Simulation summary

Sr2ZnAlIn2 in P1 by PET-OMat-S (machine-learned potential) → highest zone-centre vibration of the computed cell 223.7 cm⁻¹
RaBe₂As₂ in I4/mmm, No. 139 by DFT-r2SCAN → highest zone-centre vibration of the computed cell 512.9 cm⁻¹
CsBiSeS in Cm, No. 8 by DFT-r2SCAN → highest zone-centre vibration of the computed cell 217.4 cm⁻¹, energy of mixing from CsBiSe2 and CsBiS2 in the R3m structure 6.004 meV/atom
CsLi2Cl3 in Immm by DFT-HSE06 → highest zone-centre vibration of the computed cell 346.2 cm⁻¹
Al4Se3SCl4 in P3m1 by HSE06+D3 → highest zone-centre vibration of the computed cell 580.5 cm⁻¹, energy of mixing from AlSCl and AlSeCl in the P3m1 structure 1.968 meV/atom
MnPtF6 in R-3, +1% uniaxial strain along [11-20] by DFT-HSE06 → highest zone-centre vibration of the computed cell 645.1 cm⁻¹, largest spin moment on one atom 4.437 μB
CsBaCl₃ in P4/mbm, No. 127 by BEEF-vdW → highest zone-centre vibration of the computed cell 210.6 cm⁻¹
AlSe₂ in C2/m, No. 12 by rVV10 → highest zone-centre vibration of the computed cell 362.2 cm⁻¹
Ag₂HgGeTeSSe₂ in P1, No. 1 by DFT-r2SCAN → highest zone-centre vibration of the computed cell 356.4 cm⁻¹, energy of mixing from Ag2HgGeS2Se2 and Ag2HgGeTe2Se2 in the C2 structure 6.924 meV/atom
TaNb2N3 in P4/mmm by PET-OMAD-S (machine-learned potential) → highest zone-centre vibration of the computed cell 717.3 cm⁻¹
tetragonal perovskite SrSnO₃ by DFT-r2SCAN → highest zone-centre vibration of the computed cell 772.3 cm⁻¹
Ba2P in I4/mmm by DFT-r2SCAN → highest zone-centre vibration of the computed cell 217.3 cm⁻¹